With rev-vdW-DF2, we obtain for the reaction Ti(NH2)(Cp)* → TiCp(NH)* + H* on N/Ti-terminated TiN(100) (remark: this method puts whole depositions too far uphill) a reaction energy with each species adsorbed separately of 0.64 eV.
Calculations on the reaction Al(CH₃)₂ClF(a) → Al(CH₃)₂Cl(a) + F(a) on Al-terminated γ-TiAl(110) with r2SCAN+rVV10//rev-vdW-DF2 (remark: this method puts whole depositions too far uphill; the slab's lower magnetic state isn't used) yield a reaction energy with each species adsorbed separately of 0.36 eV.
With r2SCAN+rVV10//rev-vdW-DF2, we obtain for the reaction Ru(chd)(CO)3* → Ru(cyclo[CH2CHCHCHCHCH])(CO)3* + H* on Al-terminated RuAl(100) (chd: 1,3-cyclohexadiene) (remark: this method puts whole depositions too far uphill; an adsorbed state has a lower form, perhaps behind a barrier) a reaction energy with each species adsorbed separately of -0.24 eV.
With RPBE//rev-vdW-DF2, we obtain for isomerization of the cyclic adsorbate cyclo[C(CHC)CHCHCHCH]* to ring-opened CHCHCHC(CH)CHC* on Rh(111) (remark: not checked against measurements) a reaction energy with each species adsorbed separately of 0.67 eV.
Calculations on the dissociation of adsorbed SiBr₃Cl into adsorbed SiBr₃ and adsorbed Cl on the Si-terminated (021) surface of C49-TiSi₂ (indexed with a < c < b) with RPBE//rev-vdW-DF2 (remark: not checked against measurements) yield a reaction energy with each species adsorbed separately of -0.68 eV.
With r2SCAN+rVV10//rev-vdW-DF2, we obtain for the reaction Mo(N(CH3)2)2* + H* → Mo(N(CH3)2)* + HN(CH3)2* on Mo/N-terminated β-Mo2N(001) (remark: this method puts whole depositions too far uphill) a reaction energy with each species adsorbed separately of 1.07 eV.
With rev-vdW-DF2, we obtain for cyclo[C(C(CH)(CH₃))CHCHC(CH₃)CHCH]* → cyclo[C(C(C)(CH₃))CHCHC(CH₃)CHCH]* + H* on Ru(0001) (remark: not checked against measurements) a reaction energy with each species adsorbed separately of -0.23 eV.
Calculations on Si(CH₃)₃(OH)* → Si(CH₃)₃* + OH* on Mo(110) with rev-vdW-DF2 (remark: not checked against measurements) yield a reaction energy with each species adsorbed separately of -0.76 eV.
Calculations on the reaction CH3C(O)CHCCHCH* → CH3C(O)CHCCHC* + H* on Ir(111) with optB88-vdW//rev-vdW-DF2 (remark: not checked against measurements) yield a reaction energy with each species adsorbed separately of 0.10 eV.
With RPBE//rev-vdW-DF2, we obtain for the O-transfer step from adsorbed WOF₂ to the W(110) surface, WOF₂* → WF₂* + O* (remark: this method puts whole depositions too far uphill) a reaction energy with each species adsorbed separately of -0.41 eV.
With rev-vdW-DF2, we obtain for the reaction MoO2Br2* → MoO2Br* + Br* on Si-terminated tetragonal MoSi2(112) precovered with 12.1 O per nm² (1.24 nm² cell) (remark: this method puts whole depositions too far uphill; the surface itself rearranges; the layer rearranges into a higher form than its reference, and a lower one may exist; it may split as it lands; the layer has a lower arrangement that the search missed; may include a further rebuilding of the surface) a reaction energy with each species adsorbed separately of 0.21 eV.
Calculations on the reaction Si-O + HF → Si-F + H-O of one molecule with one Si-O bond in non-crystalline SiO₂ of normal mass density from a bond-switching simulation (mean from a sample of 3 typical bonds) with r2SCAN+rVV10 (remark: this method missed its lab check on reaction energies; the glass is a bond-switching model) yield an energy of reaction from the separated gas molecule and glass, negative when energetically favored of 0.02 eV.
Calculations on the reaction O-H* + HfI4 → O-HfI3* + HI at a full inhibitor layer of butylphosphonic acid (bound by BuPO3H2 + OH* → PC4H10O3* + H2O; 3.3 per nm²) on amorphous HfO2 with 6.7 OH per nm² (1.19 nm² cell) with rev-vdW-DF2//r2SCAN+rVV10 (remark: not checked against measurements; one patch of a glass that a learned potential made) yield a net reaction energy with reactants and products at infinite separation of -0.37 eV.
With RPBE//r2SCAN+rVV10, we obtain for the etch step *Au + *F → AuF(g) (the Au is an adatom, and takes F from the terrace) on Au(111) with 0.9 F per nm² on its terrace (1.16 nm² cell) (remark: not checked against measurements) a reaction energy with the separated products as the final state of 1.16 eV, an E_rxn to the adsorbed product state of -0.17 eV, a ΔE_des of the gaseous product of 1.33 eV, an E_rxn to the adsorbed product (lowest-energy configuration found) of -0.66 eV and a desorption energy of the gas-phase product from its most stable adsorbed configuration found of 1.82 eV.
Calculations on the elementary step cyclo[C(CH₃)CH₂CH₂CH₂CH₂]* → cyclo[C(CH₃)CH₂CH₂CH₂CH]* + H* on the Pt(111) surface with rev-vdW-DF2 (remark: not checked against measurements) yield a reaction energy with each species adsorbed separately of -0.44 eV.
With RPBE//rev-vdW-DF2, we obtain for CH₃OH* → CH₂OH* + H* on the Si-terminated NbSi₂(101̄2) surface (remark: not checked against measurements) a reaction energy with each species adsorbed separately of -0.08 eV.
Calculations on CH₂N(a) → HCN(a) + H(a) on NiSi(111)-Ni/Si with r2SCAN+rVV10//rev-vdW-DF2 (remark: not checked against measurements) yield a reaction energy with each species adsorbed separately of -0.13 eV.
With RPBE//rev-vdW-DF2, we obtain for CH₃C(CH)N* → CH₃CN* + CH* on Ni(111) (remark: not checked against measurements) a reaction energy with each species adsorbed separately of -0.09 eV.
Calculations on the reaction Hf(MeCp)2Me2 → Hf(MeCp)2Me* + Me* (Hf(MeCp)2Me2 = dimethylbis(methylcyclopentadienyl)hafnium) on amorphous TiO₂ surface with an OH density of 4.1 nm⁻² (A = 1.46 nm² per cell) with r2SCAN+rVV10 (remark: not checked against measurements; one patch of a glass that a learned potential made; the path runs on past a lower product) yield a ΔE, separated reactants → adsorbed products of -1.10 eV.
Calculations on the reaction O-H* + Ru(EtCp)2 → O-Ru(EtCp)* + EtCpH (Ru(EtCp)2 = bis(ethylcyclopentadienyl)ruthenium) on amorphous Al₂O₃ surface with an OH density of 7.2 nm⁻² (A = 1.11 nm² per cell) with r2SCAN+rVV10 (remark: not checked against measurements; one patch of a glass that a learned potential made; the slab has a lower form) yield a ΔE, separated reactants → adsorbed products of 0.33 eV, a net reaction energy with reactants and products at infinite separation of 1.49 eV and an energy required to desorb the gaseous product of 1.17 eV.
Calculations on hydrogen transfer from adsorbed CH₂NH₂ to the Si-terminated TiSi(210) surface (b < c < a setting) to form adsorbed CHNH₂ with optB88-vdW//rev-vdW-DF2 (remark: not checked against measurements) yield a reaction energy with each species adsorbed separately of -0.12 eV.
Calculations on the surface reaction CH₃C(CH)N(ads) + O(ads) → CH₃C(C)N(ads) + OH(ads) on Co(0001) with RPBE//rev-vdW-DF2 (remark: not checked against measurements) yield a reaction energy with each species adsorbed separately of 0.37 eV.
With optB88-vdW//rev-vdW-DF2, we obtain for the reaction CH2CHC* → CH2CC* + H* on Al-terminated Al3Ti(110) (remark: not checked against measurements) a reaction energy with each species adsorbed separately of 0.54 eV.
With r2SCAN+rVV10, we obtain for the reaction O-H* + HfCl4 → O-HfCl3* + HCl on hydroxylated monoclinic ZrO2(-111), with 4.5 bridging OH per nm² (1.33 nm² cell) (remark: not checked against measurements) a ΔE, separated reactants → adsorbed products of -2.41 eV, a net reaction energy with reactants and products at infinite separation of -1.85 eV and an energy required to desorb the gaseous product of 0.56 eV.
With RPBE//r2SCAN+rVV10, we obtain for the reaction Mg (adatom) + In (top layer) → Mg (top layer) + In (adatom) (an adatom's exchange into the top layer) on clean InP (110) (A = 1.47 nm² per surface cell) (remark: not checked against measurements) a reaction energy, E(products) − E(reactants) of -0.70 eV.
With r2SCAN+rVV10, we obtain for the reaction Si-O + H2O → Si-OH + H-O of one molecule with one Si-O bond in organosilicate glass (SiCOH) with two methyl groups to three Si (modelled as Si27C18O45H54) (at one 1.62 Å bond picked as typical, with the attacked Si bonded to 3 O and 1 C, and the leaving O to 2 Si at an angle of 150° to the bond) (remark: this method missed its lab check on reaction energies; the glass is a bond-switching model) an energy of reaction from the separated gas molecule and glass, negative when energetically favored of 0.07 eV.
Calculations on the etch step *ReO3 + *Cl → ReO3Cl(g) (the Re is an adatom, and takes Cl from the terrace) on Re(0001) with 3.8 Cl per nm² on its terrace (1.05 nm² cell) with rev-vdW-DF2//r2SCAN+rVV10 (remark: not checked against measurements) yield an E_rxn to the adsorbed product (lowest-energy configuration found) of 0.86 eV.
With HSE06-D3(BJ)//r2SCAN+rVV10, we obtain for the etch step (*Si)SiF3 + HCl(g) → *SiH + SiClF3(g) (HCl breaking the last Si-Si back bond; once the site has reacted with 2 HF) on Si(111) terminated with one H per outermost Si atom (surface area of 1.15 nm² per cell) (remark: not checked against measurements; other bonds change too; the product probably lies well above its usual form) a reaction energy ΔE = E(separated products) − E(separated reactants) of -0.28 eV.
Calculations on the reaction N-H* + MoCl5 → N-MoCl4* + HCl at a full inhibitor layer of 1,2,4-triazole (bound by triazole + NH2* → C2H2N3* + NH3; 3.4 per nm²), less one molecule per cell, on a-Si₃N₄ with an areal density of 4.3 per nm² for NH₂ and 4.3 per nm² for NH (A = 1.16 nm² per cell) with HSE06-D3(BJ)//r2SCAN+rVV10 (remark: not checked against measurements; its edge-sharing tetrahedra may be unusually reactive; one patch of a glass that a learned potential made; the slab has a lower form) yield a ΔE, separated reactants → adsorbed products of -0.66 eV and a net reaction energy with reactants and products at infinite separation of -0.41 eV.
With rev-vdW-DF2//r2SCAN+rVV10, we obtain for the etch step ClF3(g) → ClF2 (on 1 Ge) + F (on 1 Ge) (ClF3 breaking its Cl-F bond) on pristine Ge(100) in the p(2×2) asymmetric-dimer structure (simulation cell of 1.28 nm²) (remark: not checked against measurements) an energy of the product state with respect to the non-interacting reactants of -5.08 eV.
Calculations on the cleavage of one O atom from adsorbed CH₃O to form CH₃* and O* on the Sc/Si termination of ScSi(010) (axes chosen so that c < a < b) with optB88-vdW//rev-vdW-DF2 (remark: not checked against measurements; the program warned about an electronic state) yield a reaction energy with each species adsorbed separately of -0.83 eV.
With r2SCAN+rVV10//rev-vdW-DF2, we obtain for the reaction HCl* + O* → OH* + Cl* on Al/Co-terminated CoAl(110) (remark: not checked against measurements; the slab's lower magnetic state isn't used) a reaction energy with each species adsorbed separately of -1.71 eV.